Simulation summary

At the hybrid DFT (HSE06) level, the tetragonal Ba3ZnN2O(110) surface (P4/mmm, no. 123) (5.7 Å film) shows a γ_surf of 0.29 J/m^2. At the SevenNet-0 (machine-learned potential) level, V4CrMn3 (P4/mmm) shows a mean atomic volume of 11.9 Å³/atom. At the TPSS level, a neutral V_P center in orthorhombic Ca2MgPAs (Cmc21, no. 36) (30-atom cell, from the pure elements) (remark: doubtful: it includes the strain energy of another functional's geometry) shows a formation enthalpy of 3.79 eV. According to DFT (r2SCAN), a neutral V_Hf center (site 1 of 3) in monoclinic YHf5N6 (C2/m, no. 12) (36-atom cell) has a N(E) within ~0.4 eV of EF of 0.205 states/eV per atom. According to hybrid DFT (HSE06), a P_S center (5-fold site) in triclinic In3S4 (P-1, no. 2) (1 in 20) (remark: doubtful: the cells may differ in a second way, such as a distortion that only some of them made, so their differences needn't come from the stated change) has a substitution energy of 0.45 eV. According to DFT (r2SCAN), Zn substituting for Cu (6-fold site) in GdCuCd (P31m) (1 in 9) (remark: doubtful) has a total magnetic moment per cell of 69.83 Bohr magnetons. According to DFT (r2SCAN), an In_Bi center in tetragonal Y2BiO2 (I4/mmm, no. 139) (1 in 5) has a N(E) within ~0.4 eV of EF of 0.217 states/eV per atom. At the B3PW91 level, a neutral La vacancy (site 1 of 2) in NaLa2TaO6 (R3) (30-atom cell) (remark: doubtful: the cell, or its vacuum, may be too small for this result) shows a theoretical largest spacing between adjacent energy levels near the Fermi level of 2.905 eV, a theoretical E_LUMO − E_HOMO of 2.650 eV and a maximum site-projected spin moment of 0.874 Bohr magnetons. At the hybrid DFT (HSE06) level, rhombohedral VMo2C2 (R-3m, no. 166) shows a N(E) within ~0.2 eV of EF of 0.413 states/eV per atom. According to hybrid DFT (HSE06), a neutral Pt-on-Mo antisite in Ti3Mo2Pt (P4/mmm) (24-atom cell) has a N(E) within ~0.4 eV of EF of 0.612 states/eV per atom. According to DFT (r2SCAN), orthorhombic ScPtIn2 (Cmcm, no. 63) has a N(E) within ~0.4 eV of EF of 0.413 states/eV per atom. According to DFT (PBEsol), an I_Te center (site 3 of 4) in monoclinic ordered Mg0.375Zn0.625Se0.5Te0.5 (Pm, no. 6) (1 in 8) has a substitution energy of 0.86 eV. At the hybrid DFT (HSE06) level, tetragonal YZrCo2 (P4/mmm, no. 123) shows a theoretical energy band gap of 0.00 eV. At the MACE-MPA-0 (machine-learned potential) level, monoclinic Ca3Ni2Ga3 (C2/m, no. 12) shows a ΔHf of -0.42 eV atom⁻¹. At the DFT (r2SCAN) level, a Cs_Ba center (site 1 of 2) in orthorhombic BaTiO3 (C2221, no. 20) (1 in 6) shows a substitution energy of 5.58 eV. At the r²SCAN+D3(BJ)-ATM level, Sn substituting for Ta in MgTa2O6 (P42/mnm) (1 in 8) (remark: doubtful: it includes the strain energy of another functional's geometry) shows a substitution energy of 6.74 eV.